Calculated properties

| compound | space group | theory | remark | hole effective mass (harmonic mean over directions) [mₑ] |
|---|---|---|---|---|
| Li2CdSiSe2Te2 | No. 42 | DFT-r2SCAN | doubtful | 0.713 |